Task: estimate the r2SCAN meta-GGA result for MgSiSb2O8 (Amm2).
Answer: calculated density 4.702 g/cc, average nearest-neighbor distance ⟨dNN⟩ 1.832 Å, lattice parameter a 5.863 Å, b-axis length 6.622 Å, c-axis length 7.711 Å and average Sb-site bond length (4 nearest neighbors) 1.881 Å

Q: What does DFT (PBE) give for BeMgO2 (P3m1)?
A: The calculated density is 2.822 g/cc, the average nearest-neighbor distance ⟨dNN⟩ is 1.749 Å, the lattice parameter a is 3.023 Å, the c-axis length is 14.57 Å and the average Mg-site bond length (4 nearest neighbors) is 1.923 Å.

Task: estimate the DFT (PBEsol) result for Y3TaO7 (Cmcm).
Answer: calculated density 6.511 g/cc, average nearest-neighbor distance ⟨dNN⟩ 2.086 Å, lattice parameter a 7.358 Å, b-axis length 10.43 Å, c-axis length 7.437 Å and minimum nearest-neighbour distance for Ta 1.973 Å

Q: What does DFT (PBEsol) give for Pd3Fe (C2/m)?
A: The calculated density is 11.14 g/cc, the average nearest-neighbor distance ⟨dNN⟩ is 2.649 Å, the lattice parameter a is 8.963 Å, the b-axis length is 2.722 Å, the c-axis length is 4.677 Å and the angle between the a and c axes of the conventional cell is 101.4 deg.

Q: What does DFT (PBE) give for Li2PbIn (Fm-3m)?
A: The calculated density is 6.591 g/cc, the average nearest-neighbor distance ⟨dNN⟩ is 3.018 Å, the lattice parameter a is 6.969 Å and the average Pb-site bond length (8 nearest neighbors) is 3.018 Å.

Q: What does r2SCAN meta-GGA give for TiGeSi2O8 (Imm2)?
A: The calculated density is 4.762 g/cc, the average nearest-neighbor distance ⟨dNN⟩ is 1.790 Å, the lattice parameter a is 6.109 Å, the b-axis length is 6.184 Å, the c-axis length is 5.624 Å and the average Ti-site bond length (6 nearest neighbors) is 1.928 Å.

Task: estimate the DFT (PBEsol) result for TiSnO (P3m1).
Answer: calculated density 5.387 g/cc, average nearest-neighbor distance ⟨dNN⟩ 2.308 Å, lattice parameter a 3.118 Å, c-axis length 6.685 Å and average O-site bond length (3 nearest neighbors) 1.935 Å

Q: What does DFT (PBE) give for Ni2OTe (P2_1/m)?
A: The calculated density is 7.546 g/cc, the average nearest-neighbor distance ⟨dNN⟩ is 2.186 Å, the lattice parameter a is 6.234 Å, the b-axis length is 3.082 Å, the c-axis length is 6.292 Å and the angle between the a and c axes of the conventional cell is 108.2 deg.

Task: estimate the DFT (PBEsol) result for Ga2NAs (C2/m).
Answer: calculated density 5.679 g/cc, average nearest-neighbor distance ⟨dNN⟩ 1.983 Å, lattice parameter a 12.29 Å, b-axis length 3.546 Å, c-axis length 6.223 Å and angle between the a and c axes of the conventional cell 100.0 deg

Task: estimate the PBE+D3(BJ) result for PtSTe (P2/m) (Pm order with 67% unlike pairs).
Answer: calculated density 9.267 g/cc and average nearest-neighbor distance ⟨dNN⟩ 2.491 Å

Q: What does DFT (PBE) give for Ni3CdGe4S8 (Pm)?
A: The calculated density is 3.876 g/cc, the average nearest-neighbor distance ⟨dNN⟩ is 2.270 Å, the lattice parameter a is 9.125 Å, the b-axis length is 3.639 Å, the c-axis length is 10.79 Å and the angle between the a and c axes of the conventional cell is 92.35 deg.

Task: estimate the DFT (PBEsol) result for ScSbSeTe2 (Imm2).
Answer: calculated density 6.090 g/cc, average nearest-neighbor distance ⟨dNN⟩ 2.884 Å, lattice parameter a 4.081 Å, b-axis length 5.977 Å, c-axis length 22.40 Å and average Sc-site bond length (6 nearest neighbors) 2.945 Å

Task: estimate the DFT (PBE) result for TaSi5C6 (R3).
Answer: calculated density 4.918 g/cc, average nearest-neighbor distance ⟨dNN⟩ 1.903 Å, lattice parameter a 5.519 Å, c-axis length 15.11 Å and average Ta-site bond length (4 nearest neighbors) 2.100 Å

Q: What does DFT (PBEsol) give for ZnV2O6 (C2) (at 10 GPa)?
A: The calculated density is 4.837 g/cc, the average nearest-neighbor distance ⟨dNN⟩ is 1.732 Å, the minimum distance from Zn to its nearest neighbors is 1.911 Å, the first-shell Zn bond distance (max.) is 2.163 Å and the volumetric strain is -24.06 %.
Experiment gives ZnV2O6 (C2) at ambient pressure a density of 4.38 g/cm³ (single crystal, X-ray density).

Task: estimate the r2SCAN meta-GGA result for rutile GeO2 (P4_2/mnm).
Answer: calculated density 6.197 g/cc, average nearest-neighbor distance ⟨dNN⟩ 1.881 Å, lattice parameter a 4.414 Å, c-axis length 2.878 Å and minimum nearest-neighbour distance for Ge 1.881 Å
As measured, it has a density of 6.239 g/cm³ (α, tetragonal, 293 K) and a = 4.395, c = 2.852 Å (argutite (tetragonal)).

Q: What does DFT (PBEsol) give for Ta2C (Fd-3m)?
A: The calculated density is 15.16 g/cc, the average nearest-neighbor distance ⟨dNN⟩ is 2.168 Å, the lattice parameter a is 8.685 Å and the average Ta-site bond length (3 nearest neighbors) is 2.168 Å.
Measurements on Ta2C (phase not stated) find a density of 15.1 g/cm³ (298 K, specific gravity relative to water).